Computed values

Compound; Space group; Theory; Plasma energy [eV]; vF,rms [×10⁵ m/s]; ρλ [×10⁻¹⁶ Ω m²]; Lowest Drude plasma frequency [eV]; ωp,max [eV]; Product of bulk resistivity and mean free path (ρ0λ) along the optimal axis [×10⁻¹⁶ Ω m²]
Bi2CuS4; Pnma, No. 62; r2SCAN+rVV10; 1.26; 1.58; 52.1; 0.99; 1.59; 34.3